Compound & Space group & System & Functional & Result & experiment \\
\hline
LaFe$_{5}$ & P6/mmm, no. 191 & - & r2SCAN & ρ$_{calc}$ 7.298 g/cm³; ⟨d$_{NN}$⟩ 2.581 Å; cell length a 5.290 Å; cell length c 3.925 Å; average Fe-site bond length (first coordination sphere) 2.540 Å & - \\
CaLaMn$_{2}$O$_{6}$ & Fm$\bar{3}$m, no. 225 & - & PBEsol & ρ$_{calc}$ 5.857 g/cm³; ⟨d$_{NN}$⟩ 2.053 Å; cell length a 7.585 Å; average Mn-site bond length (6 nearest neighbors) 1.896 Å & La0.5Ca0.5MnO3 (alloy, orthorhombic perovskite, Pnma): density 5.69 g/cm³ (powder XRD Rietveld) \\
NaLiAg2Se2 & P4mm & - & PBEsol & ρ$_{calc}$ 5.647 g/cm³; ⟨d$_{NN}$⟩ 2.767 Å; cell length a 4.113 Å; cell length c 7.015 Å; average Ag-site bond length (12 nearest neighbors) 2.932 Å & - \\
In$_{2}$GaAl$_{3}$P$_{6}$ & Cm, no. 8 & - & PBE & ρ$_{calc}$ 3.473 g/cm³; ⟨d$_{NN}$⟩ 2.411 Å; cell length a 14.83 Å; b-axis length 3.985 Å; cell length c 9.510 Å; ∠(a, c) of the conventional cell 105.6 ° & - \\
InGaN2 & P3m1 & - & PBEsol & ρ$_{calc}$ 6.589 g/cm³; ⟨d$_{NN}$⟩ 1.994 Å; cell length a 3.354 Å; cell length c 5.500 Å; average Ga-site bond length (first coordination sphere) 1.924 Å & - \\
CsI3Tl & Pm-3m, cubic & - & LDA & ρ$_{calc}$ 5.492 g/cm³; ⟨d$_{NN}$⟩ 3.254 Å; cell length a 6.010 Å; average I-site bond length (2 nearest neighbors) 3.005 Å & - \\
SbBN2 & R3m & - & r2SCAN & ρ$_{calc}$ 6.261 g/cm³; ⟨d$_{NN}$⟩ 1.729 Å; cell length a 2.890 Å; cell length c 17.66 Å; average Sb-site bond length (4 nearest neighbors) 2.253 Å & - \\
Sn2Pb3Si3 & Pm & - & r2SCAN & ρ$_{calc}$ 6.366 g/cm³; ⟨d$_{NN}$⟩ 2.599 Å; cell length a 7.377 Å; b-axis length 4.238 Å; cell length c 7.871 Å; ∠(a, c) of the conventional cell 90.11 ° & - \\
ordered GaTe$_{0.5}$S$_{0.5}$ & R$\bar{3}$m, no. 166 & - & PBE & ρ$_{calc}$ 5.615 g/cm³; ⟨d$_{NN}$⟩ 2.762 Å; cell length a 3.967 Å; cell length c 19.47 Å; average Ga-site bond length (6 nearest neighbors) 2.810 Å & - \\
rocksalt sodium fluoride & - & ε$_{biax}$ = -2% in the (001) plane & r2SCAN & ρ$_{calc}$ 3.015 g/cm³; ⟨d$_{NN}$⟩ 2.240 Å; smallest first-neighbour distance of sodium 2.240 Å; largest Na–ligand distance in the first coordination shell 2.304 Å; strain perpendicular to the (001) plane 0.820 % & unstrained NaF (villiaumite, Fm-3m): density 2.78 g/cm³ \\
Sr2LaNbO6 & Pmm2 & - & PBEsol & ρ$_{calc}$ 4.882 g/cm³; ⟨d$_{NN}$⟩ 2.089 Å; cell length a 3.993 Å; b-axis length 7.832 Å; cell length c 5.472 Å; average La-site bond length (5 nearest neighbors) 2.304 Å & - \\
BiIn & P4/mmm & - & PBEsol & ρ$_{calc}$ 9.392 g/cm³; ⟨d$_{NN}$⟩ 3.400 Å; cell length a 3.400 Å; cell length c 4.954 Å; average Bi-site bond length (12 nearest neighbors) 3.434 Å & - \\
InSc2AlSe6 & R3 & - & PBEsol & ρ$_{calc}$ 5.034 g/cm³; ⟨d$_{NN}$⟩ 2.589 Å; cell length a 6.686 Å; cell length c 18.04 Å; average Se-site bond length (4 nearest neighbors) 2.676 Å & - \\
indium oxychloride & Fddd, no. 70 & - & PBE & ρ$_{calc}$ 5.493 g/cm³; ⟨d$_{NN}$⟩ 2.317 Å; cell length a 7.609 Å; b-axis length 9.594 Å; cell length c 11.02 Å; average Cl-site bond length (2 nearest neighbors) 2.562 Å & InOCl (Pmmn): density 4.64 g/cm³ \\
CsCl-type TiZn & - & ε$_{biax}$ = -1.6% in the (001) plane & PBEsol & ρ$_{calc}$ 6.370 g/cm³; ⟨d$_{NN}$⟩ 2.677 Å; smallest first-neighbour distance of zinc 2.677 Å; largest Zn–ligand distance in the first coordination shell 2.677 Å & - \\
cubic calcium titanate & - & - & PBE & ρ$_{calc}$ 3.848 g/cm³; ⟨d$_{NN}$⟩ 2.104 Å; cell length a 3.886 Å; average Ca-site bond length (12 nearest neighbors) 2.748 Å & a = 3.85 Å (cubic perovskite, pseudocubic); CaTiO3 (perovskite, orthorhombic, Pnma): density 4.01 g/cm³ \\
W2S3Se & P21/m & - & PBE+D3(BJ) & ρ$_{calc}$ 8.326 g/cm³; ⟨d$_{NN}$⟩ 2.427 Å; cell length a 5.509 Å; b-axis length 3.183 Å; cell length c 12.35 Å; ∠(a, c) of the conventional cell 90.45 ° & - \\
Mo & P63/mmc & - & PBEsol & ρ$_{calc}$ 10.22 g/cm³; ⟨d$_{NN}$⟩ 2.732 Å; cell length a 2.732 Å; cell length c 4.822 Å; minimum nearest-neighbour distance for Mo 2.732 Å & Mo (bc cubic, Im-3m): density 10.2 g/cm³ (293 K) \\
ReS8Sn2Ta & P2/m, monoclinic & - & r2SCAN+D3(BJ) & ρ$_{calc}$ 5.518 g/cm³; ⟨d$_{NN}$⟩ 2.449 Å; cell length a 6.440 Å; b-axis length 3.462 Å; cell length c 11.79 Å; ∠(a, c) of the conventional cell 99.78 ° & - \\
AlB$_{5}$P$_{6}$ & P$\bar{6}$m2, no. 187 & - & PBE+D3(BJ) & ρ$_{calc}$ 2.185 g/cm³; ⟨d$_{NN}$⟩ 1.938 Å; cell length a 3.357 Å; cell length c 20.78 Å; average P-site bond length (3 nearest neighbors) 1.938 Å & - \\
ordered AlTe$_{0.25}$Se$_{0.25}$S$_{0.5}$ & P3m1, no. 156 & - & r2SCAN+D3(BJ) & ρ$_{calc}$ 3.178 g/cm³; ⟨d$_{NN}$⟩ 2.435 Å; cell length a 3.738 Å; cell length c 16.35 Å; average Al-site bond length (4 nearest neighbors) 2.470 Å & - \\
MnFePtCo5 & Pmmm & - & PBE & ρ$_{calc}$ 10.43 g/cm³; ⟨d$_{NN}$⟩ 2.491 Å; cell length a 3.618 Å; b-axis length 5.122 Å; cell length c 5.159 Å; average Co-site bond length (12 nearest neighbors) 2.560 Å & - \\
Be4TiV & F-43m & +2.4% biaxial strain in the (110) plane & PBEsol & ρ$_{calc}$ 3.496 g/cm³; ⟨d$_{NN}$⟩ 2.342 Å; smallest first-neighbour distance of vanadium 2.595 Å; largest V–ligand distance in the first coordination shell 2.792 Å; strain perpendicular to the (110) plane -1.106 % & - \\
hexagonal close-packed iridium & - & - & PBEsol & ρ$_{calc}$ 22.56 g/cm³; ⟨d$_{NN}$⟩ 2.707 Å; cell length a 2.722 Å; cell length c 4.408 Å; minimum nearest-neighbour distance for Ir 2.707 Å & Ir (fcc, Fm-3m): density 22.6 g/cm³ (293 K) \\